Simulation summary

At the r2SCAN level, Na<sub>2</sub>CdSnS<sub>4</sub> (I-4, #82) shows a B<sub>0</sub> of 30 GPa.